{"compound": "vacancy-ordered double perovskite Rb₂HfCl₆", "space_group": "Fm3̄m, no. 225", "method": "r²SCAN+rVV10", "density-of-states mass of conduction electrons [mₑ]": 7.5, "effective density of states in the conduction band at 300 K [cm⁻³]": 5.2e+20, "gap to the next-higher conduction band [eV]": 0.00, "hole effective mass mh* [mₑ]": 2.0, "hole DOS mass mdh [mₑ]": 7.7, "300 K effective density of valence-band states NV [cm⁻³]": 5.4e+20}
{"compound": "tetragonal RbKCu₄P₂", "space_group": "I4̄m2, no. 119", "method": "r²SCAN+rVV10", "density-of-states mass of conduction electrons [mₑ]": 0.55, "effective density of states in the conduction band at 300 K [cm⁻³]": 1e+19, "gap to the next-higher conduction band [eV]": 0.09, "hole effective mass mh* [mₑ]": 0.54, "hole DOS mass mdh [mₑ]": 1.4, "300 K effective density of valence-band states NV [cm⁻³]": 3.9e+19}
{"compound": "monoclinic Tl₂HgBr₈", "space_group": "C2/m, no. 12", "method": "r²SCAN+rVV10", "density-of-states mass of conduction electrons [mₑ]": 0.38, "effective density of states in the conduction band at 300 K [cm⁻³]": 5.9e+18, "gap to the next-higher conduction band [eV]": 0.40, "hole effective mass mh* [mₑ]": 1.8, "hole DOS mass mdh [mₑ]": 4.7, "300 K effective density of valence-band states NV [cm⁻³]": 2.6e+20}
{"compound": "rhombohedral NaCd₄P₃", "space_group": "R3̄m, no. 166", "method": "r²SCAN", "density-of-states mass of conduction electrons [mₑ]": 0.082, "effective density of states in the conduction band at 300 K [cm⁻³]": 5.9e+17, "gap to the next-higher conduction band [eV]": 0.72, "hole effective mass mh* [mₑ]": 0.53, "hole DOS mass mdh [mₑ]": 0.97, "300 K effective density of valence-band states NV [cm⁻³]": 2.4e+19}
{"compound": "orthorhombic SnB₂S₄", "space_group": "Cccm, no. 66", "method": "r²SCAN", "density-of-states mass of conduction electrons [mₑ]": 1.4, "effective density of states in the conduction band at 300 K [cm⁻³]": 4.1e+19, "gap to the next-higher conduction band [eV]": 0.18, "hole effective mass mh* [mₑ]": 0.68, "hole DOS mass mdh [mₑ]": 2.2, "300 K effective density of valence-band states NV [cm⁻³]": 7.9e+19}
{"compound": "monoclinic Ba₂TiSe₄", "space_group": "P2₁/m, no. 11", "method": "r²SCAN+rVV10", "density-of-states mass of conduction electrons [mₑ]": 3.3, "effective density of states in the conduction band at 300 K [cm⁻³]": 1.5e+20, "gap to the next-higher conduction band [eV]": 0.09, "hole effective mass mh* [mₑ]": 1.1, "hole DOS mass mdh [mₑ]": 2.8, "300 K effective density of valence-band states NV [cm⁻³]": 1.2e+20}
{"compound": "rhombohedral BiInO₃", "space_group": "R3c, no. 161", "method": "r²SCAN", "density-of-states mass of conduction electrons [mₑ]": 2.5, "effective density of states in the conduction band at 300 K [cm⁻³]": 9.9e+19, "gap to the next-higher conduction band [eV]": 0.77, "hole effective mass mh* [mₑ]": 2.8, "hole DOS mass mdh [mₑ]": 13, "300 K effective density of valence-band states NV [cm⁻³]": 1.1e+21}
{"compound": "trigonal Tl₃Sc(AsO₄)₂", "space_group": "P3̄m1, no. 164", "method": "r²SCAN", "density-of-states mass of conduction electrons [mₑ]": 0.99, "effective density of states in the conduction band at 300 K [cm⁻³]": 2.5e+19, "gap to the next-higher conduction band [eV]": 1.03, "hole effective mass mh* [mₑ]": 2.1, "hole DOS mass mdh [mₑ]": 11, "300 K effective density of valence-band states NV [cm⁻³]": 8.6e+20}